[LDA] Nb2Si(101) slab in I4/mcm, 7.8 Å thick: computed bandgap energy = 0.0 eV
[WC] Ag2Al2SSe3 in C2: computed bandgap energy = 1.5 eV
[HSE06] Ti2NbPd8 in C2/m, (100) surface, 13.2 Å film: computed bandgap energy = 0.0 eV
[HSE06] In4Bi(010) slab in C2/m, 7.0 Å thick: computed bandgap energy = 0.0 eV
[SCAN+rVV10] ZrCuGa in P-6m2: computed bandgap energy = 0.0 eV
[HSE06] Ta5Ni8(10-11) slab in R-3m, 8.1 Å thick: computed bandgap energy = 0.0 eV
[rVV10] TiMo2S3Se3 in Cm, nanosheet, layer number N = 1: computed bandgap energy = 0.2 eV
[PBEsol+DMFT] YPdAs in Pnma: computed bandgap energy = 0.0 eV
[HISS+SOC] Mg4PdBi, (001)-oriented slab, ca. 10 Å thick, in the ordered crystal's own setting, outermost Mg sites occupied by In: computed bandgap energy = 0.0 eV
[HSE06] PdGaO2(10-10) slab in R-3m, 8.4 Å thick: computed bandgap energy = 0.0 eV
[LAK] RaTe(110) slab in Fm-3m, 12.6 Å thick: computed bandgap energy = 1.6 eV
[HSE06] PdZnIn4(101) slab in P4/mmm, 3.7 Å thick: computed bandgap energy = 0.0 eV
[HSEsol] In2Si2Te5S, nanosheet: computed bandgap energy = 1.4 eV
[PBEsol] LaPd2Sn2(100) slab in C2/m, 8.4 Å thick: computed bandgap energy = 0.0 eV
[HSE06] LaCoN3 in C2/m, (010) surface, 8.0 Å film: computed bandgap energy = 1.3 eV
[HSEsol] Ba4LaO5(100) slab in I4, 12.8 Å thick: computed bandgap energy = 0.0 eV